Simulation summary

Formula & Symmetry & Case & Method & Remark & Result \\
\hline
WMoSSe3 & P3m1 & +1% biaxial strain in the (0001) plane & GFN1-xTB (tight binding) & - & strain energy 2.173 meV atom⁻¹; mean in-plane normal stress in the tension-positive convention 1.805 GPa \\
ordered Mg$_{0.5}$Zn$_{0.5}$Br$_{2}$ & - & two-dimensional crystal, in the MgCdBr$_{4}$ lattice & HSE03 & - & electron affinity χ 3.38 eV \\
GeBi$_{4}$Te$_{7}$ & #164 & at a pressure of 4 GPa & rVV10 & - & wavenumber of the lowest-lying optical phonon at the Brillouin zone centre (negative if imaginary) 23.65 1/cm \\
ZrBr4 & P2/c & +3% biaxial strain in the (001) plane & r2SCAN+D3(BJ) & - & strain energy 2.944 meV atom⁻¹; mean in-plane normal stress in the tension-positive convention 0.475 GPa \\
ordered Sn$_{3.5}$Ge$_{1.5}$C$_{2}$ & #160 & at a pressure of 3 GPa & GGA-PBEsol & - & DOS near E$_{F}$ (about ±0.4 eV) 0.314 states/eV per atom \\
TaWTiC$_{3}$ & #156 & - & PET-OMAD-S (machine-learned potential) & - & ΔH$_{f}$ -0.55 eV/atom \\
Pb$_{2}$ZrTiO$_{6}$ (PZT 50/50) & #38 & - & GW (G0W0 from PBE) & - & calculated minimum direct band gap 2.953 eV \\
Ag2AuSn & P3m1 & - & PET-OMat-S (machine-learned potential) & - & cell volume per atom 20.1 A^3/atom \\
CoPdNi2 & C2/m & - & EAM (force field) & - & cell volume per atom 12.1 A^3/atom \\
RhNi2Cu2 & I4/mmm & on the lattice of CoNi2Cu2 & GGA-PBE & - & DOS near E$_{F}$ (about ±0.2 eV) 1.298 states/eV per atom; near-E$_{F}$ spin polarization -46.57 %; maximum spin magnetic moment on a single atom 0.471 μ_B \\
double perovskite RuLa$_{2}$LiO$_{6}$ & - & - & r²SCAN & not the ground state & magnetization M 0.30 Bohr magnetons per atom \\
ordered InP$_{0.5}$Sb$_{0.5}$ & #160 & - & PET-MAD-S 1.6 (machine-learned potential) & without LO-TO splitting & ω$_{max}$(Γ) 297 1/cm \\
Li3ScGa2S6 & - & sheet, on the lattice of Li3AlGa2S6 & GGA-PBEsol & - & mean NN distance 2.315 angstrom; thickness between the outermost atoms 2.684 angstrom; average distance from the Sc site to its 4 nearest neighbors 2.427 angstrom \\
Nb$_{3}$N$_{2}$ & #166 & biaxially strained by +3% in the (0001) plane, cell otherwise fixed & PET-MAD-S 1.6 (machine-learned potential) & - & strain energy 31.25 meV atom⁻¹; mean in-plane normal stress in the tension-positive convention 12.62 GPa \\
GaInPSb & R3m & +1.6% uniaxial strain along [0001] & PET-MAD-S 1.6 (machine-learned potential) & - & cell volume per atom 27.4 A^3/atom \\
OsHfSi & #189 & - & LDA & doubtful: the average over energy may be far from the value at the Fermi level itself, and can even change the other way & DOS near E$_{F}$ (about ±0.2 eV) 0.435 states/eV per atom \\